Calculated properties

According to r2SCAN on HSE06 geometries, Li on Ga's site in zinc-blende GaP (F-43m) (charge -1, spin 1/2, about C3v symmetry, nucleus: P with 3 Ga at 2.34 Å and 1 Li at 2.54 Å, with the most spin) has a Voronoi spin population of the atom of 0.340 electrons.

At the r2SCAN-D4/SMD//B3LYP-D4 level, the aqueous cleavage of the W-O bond of WO2(OH)-OWO2OH (a cluster model of WO3) by HF2⁻ (6 further explicit waters, etchant at 1 mol/L, a path on which the metal first binds the new group) (remark: this method missed its lab check; the metal has fewer neighbors than in many solids, so may react far more easily than its film; the metal may hold too few waters; ωB97M-V's barriers on metals are below measured ones; forms with a further bridge, which can be much lower, were left out) shows a Gibbs energy of activation at 25 °C taken as the largest increase from the reactants or any preceding minimum of 53.9 kJ/mol and a log10(k_Eyring/s⁻¹) per bond at 25 °C with 1 mol/L etchant of 3.4.

At the r2SCAN+rVV10 on rescaled r2SCAN geometries level, argon diffusing interstitially in TiSi₂ (No. 63) (on the way Ar takes a site of Si and pushes that atom out) (remark: not checked against measurements; the lowest interstitial has a host atom off its site, which may take a high barrier to reach; the small cell strains the interstitial, raising its energy; the small cell strains the saddle, raising its energy; the barrier within one plane is at rougher settings; one hop wasn't confirmed by a DFT saddle, so a barrier may be higher; a lower path may have been missed; reaching this path from the most stable site may cost more) shows a diffusion barrier in the (010) plane without zero-point correction of 1.04 eV and a ZPE-corrected (010) in-plane migration barrier (ZPE from r2SCAN) of 1.03 eV.

According to r2SCAN on r2SCAN+rVV10 geometries, an O atom (bonded to P, and to Si of the surface) of intact adsorbed BuPO3H2 on am-SiO₂ with a surface F concentration of 4.1 at./nm² (coverage 0.69 per nm²) (remark: one small patch, and a learned potential made the glass; the surface is metastable, as it has a lower form) has an atoms-in-molecules (AIM) charge on O in the ground state of -1.57 e, a Bader charge on O in the core-hole state, including the charge of the hole of -0.89 e and a Bader electron gain ΔN of the adsorbate in response to core ionization (overestimates the transferred charge) of 0.15.

According to r²SCAN, the (Ge_Si–P_Si) defect complex in 4H-SiC (No. 186) (4H polytype, charge +1, on the Si site with 4 C at 1.89 to 1.90 Å and the Si site with 4 C at 1.88 to 1.89 Å, atom: P with 4 C at 1.81 to 1.82 Å, part of the defect) has a QTAIM atomic charge of P in the ground state of 2.41 e.

At the r2SCAN ΔSCF on r2SCAN+rVV10 geometries level, a surface In atom (bonded to 5 O, and to N of the adsorbate; 1.0 Å below the adsorbate-free surface's top heavy atom; one of 2 alike) beside intact adsorbed SiMe2(NMe2)2 on uncovered (111) face of In₂O₃ in its bixbyite form (coverage 0.56 per nm²) (remark: its lab check passed, but had no case like this) shows a ΔEB(In 3d5/2) relative to the substrate line of 0.11 eV, an initial-state term of ΔEB(In 3d5/2) relative to the substrate line of 0.08 eV and an In 3d5/2 core-level shift from the substrate line (final-state part only) of 0.03 eV.

According to PBEsol on HSE06 geometries, a Mn_La center in hexagonal La₂O₃ (charge +1, spin 3/2, about Cs symmetry, nucleus: La with 7 O at 2.35 to 2.71 Å, 4.02 Å from the atom with the most spin, mean of 2 alike) (remark: this charge is never the stable one) has a Voronoi spin population of the atom of 0.009 electrons.

According to optB88-vdW//rev-vdW-DF2, H loss from cyclo[CCCH₂CH₂CCH(O)CH₂CH₂]* to the surface, giving cyclo[CCCH₂CH₂CH(O)CCH₂CH]* + H*, on Ir(100) (remark: the same calculation in rev-vdW-DF2 missed its lab check) has an activation energy from the adsorbed reactant of 0.78 eV.

At the LAK on r2SCAN geometries level, α-Ga2O3 (R-3c) with Mo on 3.12% of the Ga sites (1.3×10²¹ cm⁻³) (periodic array of neutral dopants, at the undoped r2SCAN lattice, no spin-orbit coupling) (remark: not checked against measurements) shows a band center of the majority-spin Mo d impurity band in the conduction band relative to E_VBM of 7.07 eV, an E_min(Mo d, majority spin, CB) − E_VBM of 6.87 eV, a top of the majority-spin Mo d level in the conduction band above the valence band edge of 7.25 eV, a filling of the majority-spin Mo d level in the conduction band of 0.0 % and a localisation on the Mo atom of the majority-spin Mo d band in the conduction band of 38 %.

At the RPBE//r2SCAN+rVV10 level, the ligand transfer Cl* + Sn(acac)2 → acac* + SnCl(acac), which hands acac to a top Cu atom (originally bonded to 4 Cl) on CuCl₂ (001) (1.67 nm² cell) (remark: r2SCAN+rVV10 missed its lab check on barriers; a lower magnetic state may exist; a lower path may exist; a spin crossing wasn't calculated; its electronic state is in doubt; no saddle was found; the gas is oxidised by the surface as it binds; the product has a lower form) shows an activation barrier relative to the adsorbed state of 2.02 eV.

According to PBEsol ΔSCF on r2SCAN+rVV10 geometries, a C atom (in a molecule with no bond to the surface; bonded to 3 H and C; one of 3 alike) of intact adsorbed GaEt3 on (111)-oriented CoSi₂ with a bare surface ending in the atomic planes Si, Co, Si (coverage 0.91 per nm²) (remark: its lab check passed, but had no case like this; at best metastable, as a reacted form is lower) has a BE(C 1s) relative to the Fermi edge with single-line experimental calibration of 283.52 eV.

According to r2SCAN+rVV10, Mn in place of Ti paired with a vacancy of O at the head-to-tail 90° domain wall on (101) in tetragonal PbTiO3 (charge 0, defect at (0.5, 0.5, 0.5) and (0.5, 0.5, 0) of the non-polar parent's cell, one defect per 89 Å² of wall) (remark: not checked against measurements) has an Eb to the domain wall (positive if attractive) of 0.316 eV and an absolute difference in defect energy between the two domains of 0.030 eV.

According to r2SCAN+rVV10//rev-vdW-DF2, the reaction Rh(CH2CHCHCH2)(Cp)* → Rh(CH2CHCCH2)(Cp)* + H* on Rh(211) precovered with 1.7 (Cp) per nm² (1.78 nm² cell) (remark: the same calculation in rev-vdW-DF2 missed its lab check on clean surfaces' barriers; the layer rearranges into a higher form than its reference, and a lower one may exist; the search may have missed a lower arrangement of the layer; the slab's lower magnetic state isn't used) has an activation energy from the adsorbed reactant of 0.62 eV and a saddle-point energy with respect to the gaseous reactant of -2.71 eV.

At the ωB97M-V//ωB97X-D3(BJ) level, the gas-phase dissociative electron attachment e⁻ + RuH(hfac)(CO)2 → Ru(hfac)(CO)2⁻ + H (hfac: hexafluoroacetylacetonato) (remark: not checked against measurements) shows a reaction threshold energy from thermochemistry at 0 K of 0.39 eV.

According to r2SCAN with HSE06 band edges, a Ptᵢ center in cubic AlP (with the pure elements as reservoirs) (remark: a lower state may be missing; not checked against measurements) has a midgap formation energy of 1.37 eV and a stable charge state q at midgap EF of 0.00 e.

At the HSE level, Nb on Zr's site next to a vacancy of O in monoclinic ZrO2 (P21/c) (in its lowest form at each charge) (remark: the supercell may bias an open shell's anisotropy; not checked against measurements) shows a formation energy relative to the unstrained crystal at -1.5% hydrostatic volume strain, defect charge 0 of -64 meV, a formation energy relative to the unstrained crystal at +1.5% hydrostatic volume strain, defect charge 0 of 57 meV, a ΔE_form (-2% biaxial strain, (001) plane, q = 0) of -135 meV, a ΔE_form (+2% biaxial strain, (001) plane, q = 0) of 30 meV, a formation energy change ΔE_form of the defect in charge state 0 (uniaxial stress ∥ [100], -1% strain) of -12 meV and a formation energy change ΔE_form of the defect in charge state 0 (uniaxial stress ∥ [100], +1% strain) of 9 meV.

According to r²SCAN, an O atom (neighbours Ga at 2.01 Å (which has 4 O), In at 2.08 Å (3 O), In at 2.16 Å (5 O), In at 2.16 Å (5 O); 4.01 Å from the defect) at an O vacancy holding one H (charge 0; as H on metal; the missing O was bonded to 2 In, 1 Ga and 1 Zn; nearest metals Ga at 1.8 Å, In at 2.0 Å, In at 2.5 Å, Zn at 2.6 Å and In at 3.2 Å) in amorphous InGaZnO4 of low density (5.53 g/cm³) (remark: a learned potential made the glass; this form is never the stable one in HSE06) has a s-orbital spin population in the atom's PAW sphere of 0.007 electrons and a spin-up minus spin-down p occupancy of the atom's PAW sphere of 0.071 electrons.

At the CCSD(T)//ωB97X-D3(BJ) level, the gas-phase dissociative electron attachment e⁻ + SnCl3(SMe) → SnCl2(SMe)⁻ + Cl (remark: not checked against measurements) shows a reaction threshold energy from thermochemistry at 0 K of -0.07 eV.

At the HSE level, a C dangling bond (backed by three Si, a C adatom over a second-layer C) with B in place of the C near the interface of SiO2 on the polar faces of 4H-SiC (0.4 Å into the amorphous SiO2 from interface 1, the Si face, (0001), of 4H-SiC against SiO2) (remark: one site in one model; this method missed its lab check) shows an A_iso(11B) of the atom with the highest spin population, q = -1 of 401.1 MHz.

According to rev-vdW-DF2//r2SCAN+rVV10, the ligand transfer F* + Ga(CH3)3 → CH3* + GaF(CH3)2, which hands CH3 to a top Li atom (originally bonded to 5 F) on LiF(100) (1.18 nm² cell) (remark: not checked against measurements; the ligand ends on another atom) has an overall reaction energy, separated reactants to separated products of 2.22 eV.

At the r²SCAN level, a regular As-As bond near the Al₂O₃/As-terminated In₀.₅Ga₀.₅As(001) interface (1.2 Å into the In0.5Ga0.5As from interface 1, the upper As-terminated (001) face of In0.5Ga0.5As against Al2O3, total charge 0, reaction: among the atoms of As-As + NH3, a step that breaks As-Al, O-Al and N-H and forms As-H) (remark: one path at one site in one model; the reactants have a lower arrangement; not checked against measurements) shows an initial-state energy relative to the isolated neutral site and gas-phase NH₃ of -0.20 eV.

According to r2SCAN+rVV10, Si• with Ge, O and Si back bonds near the interface of HfO₂/SiO₂ on Si₀.₅Ge₀.₅(001) coherently strained to Si (0.4 Å into the Si0.5Ge0.5 from interface 4, the lower (001) face of Si0.5Ge0.5 against SiO2, total charge 0, reaction: Si• + H2O → Si-OH + H) (remark: one path at one site in one model; the released atom ends up bonded, not free; more than one step, with one saddle converged; not checked against measurements) has an Ea (forward) of 1.39 eV and a reverse activation energy of 1.59 eV.

According to ωB97M-V/SMD//B3LYP-D4, the second transition structure for H₂O₂ oxidation of the In-P bond in water, In(OH)₂(H₂O)-PH₂ cluster representing InP (4 further explicit waters, etchant at 1 mol/L, multistep oxidation; at this point: 2 H transfers) has a WBI of the In–P bond to the leaving group of 0.54, an IAO charge on the central In atom of 1.40 e and an IAO charge on the leaving P of 0.76 e.

At the r2SCAN+rVV10 level, a single H₂O molecule on suspended graphene with a two-atom vacancy surrounded by 4 N dopants substituting the rim carbons (dissociated and chemisorbed) (remark: one such state, which may not be the lowest) shows a maximum displacement magnitude u_max among sheet atoms of 0.43 Å and a net spin magnetisation of 0.00 Bohr magnetons.

According to a mean-field microkinetic model on rev-vdW-DF2 (worse than guessing on published processes), thermal ALD of CuAl on Al/Cu-terminated η2-CuAl(001) (axes b < c < a) from [CuCl]3, then Al(CH3)3, then H2 (doses: 10 Pa for 2 s then 100 Pa for 10 s then 100 Pa for 10 s, with 5 s purges) (remark: this model missed its lab check; growth may be false or begin too cold, as the functionals may put it too far downhill; growth from the precursor alone may be false; saturation is unsure, as dense layers rebuild the surface; self-limited growth, off the film's composition; the amount may depend on the film's assumed reach) has a net GPC (Al, 400 °C) of 16 atoms/nm² and a net GPC (Cu, 400 °C) of 28 atoms/nm².

At the r2SCAN+rVV10 level, one adsorbed Os atom on an Mo(110) substrate shows a distance to the closest Mo atom at the energetically most favorable site of 2.37 Å, an adatom z coordinate at its ground-state site, with the clean surface's topmost atom at z = 0 of 1.77 Å, a Bader charge at the most stable site of -0.78 e and an absolute Hirshfeld spin moment of the adatom at its most stable site of 0.00 Bohr magnetons.

At the HSE06 on r2SCAN geometries level, an O atom (neighbours Zn at 1.86 Å (which has 3 O), In at 2.06 Å (5 O), In at 2.22 Å (6 O); 3.01 Å from the defect) at an O vacancy with one H 2.7 Å away (charge 0; as H on metal; the missing O was bonded to 2 In and 1 Zn; the metals nearest to the vacant site are In at 1.7 Å, Zn at 2.1 Å, In at 2.2 Å, In at 3.1 Å and Zn at 3.7 Å) in amorphous indium zinc oxide with an atomic In:Zn ratio of 1:1 (remark: a learned potential made the glass; this form is never the stable one in HSE06) shows a s-orbital spin population in the atom's PAW sphere of 0.002 electrons and a spin-up minus spin-down p occupancy of the atom's PAW sphere of 0.027 electrons.

According to optB88-vdW//rev-vdW-DF2, the reaction cyclo[CH2CH2CHCHCH]* → CpH* + H* on Si-terminated Mo5Si3(110) (remark: the same calculation in rev-vdW-DF2 missed its lab check) has an activation energy from the adsorbed reactant of 0.61 eV.

According to r²SCAN, a Zn atom (neighbours O at 1.91, 1.98, 1.99 and 2.32 Å; nearest metal Ga at 2.91 Å; 4.74 Å from the defect) at an O vacancy with one H 2.4 Å away (charge 0; as H on metal; the missing O was bonded to 2 In, 1 Ga and 1 Zn; the metals nearest to the vacant site are In at 2.0 Å, In at 2.0 Å, In at 2.6 Å, In at 3.3 Å and Ga at 3.5 Å) in a-InGaZnO (In:Ga:Zn = 5:1:3) (remark: a learned potential made the glass; the structure isn't a minimum in HSE06; it may ionize in a larger cell; this form is never the stable one in HSE06) has a s-orbital spin population in the atom's PAW sphere of 0.009 electrons, a spin-up minus spin-down p occupancy of the atom's PAW sphere of 0.004 electrons and a d-orbital spin population in the atom's PAW sphere of -0.001 electrons.

At the r2SCAN on r2SCAN+rVV10 geometries level, a surface Si atom (bonded to 3 N, and to C of the adsorbate; 1.2 Å below the adsorbate-free surface's top heavy atom) beside reacted HfCp2Me2 (split into C11H13FHf (with F from the slab, with no bond to the surface) and CH3 (on Si)) on β-Si₃N₄(0001) with 6.0 F and 6.0 NH per nm² (coverage 0.67 per nm²) (remark: other products may be lower) shows an atoms-in-molecules (AIM) charge on Si in the ground state of 3.02 e and a Bader charge on Si in the core-hole state, including the charge of the hole of 2.75 e.

At the LAK on r2SCAN geometries level, an In atom (bonded to 5 O; to 4 O without the defect; 3.88 Å from the defect) at interstitial H (charge -1; as a hydroxyl; nearest metals Zn at 2.4 Å, Zn at 2.4 Å, In at 2.6 Å, In at 2.7 Å and Zn at 2.7 Å) in amorphous indium zinc oxide with an atomic In:Zn ratio of 1:2 (remark: such values missed their lab check, which had only other elements; a learned potential made the glass; it may ionize in a larger cell; metals trap two of the electrons, and in HSE06 such forms are almost never as stable as charge +1; includes a lasting rearrangement of the glass) shows a ¹¹⁵In nuclear quadrupole coupling constant (C_Q) of 233 MHz.

According to HSE, Al on Si's site next to B on Si's site in Si2N2O (Cmc21) (charge +1, spin 3/2, about C1 symmetry, nucleus: B with 1 O at 1.43 Å and 3 N at 1.54 to 1.66 Å, part of the defect, 1.59 Å from the atom with the most spin) (remark: in a test radical the isotropic part was over 25% off the all-electron value) has an isotropic ¹¹B hyperfine coupling constant of -11.4 MHz and a b(¹¹B) (A∥ = a + 2b) of 0.61 MHz.